| compound | space group | theory | valence-band spin splitting [meV] | valence-band spin-splitting coefficient α [eV Å] | spin splitting ΔCB [meV] | conduction band spin splitting parameter αc [eV Å] |
|---|---|---|---|---|---|---|
| monoclinic Ba2GaLiO4 | P2_1/m, #11 | r²SCAN with spin–orbit coupling | 0.00 | 0.00 | 0.00 | 0.00 |
| monoclinic C16H16S2 | P2_1/c, #14 | r²SCAN with spin–orbit coupling | 0.00 | 0.00 | 0.00 | 0.00 |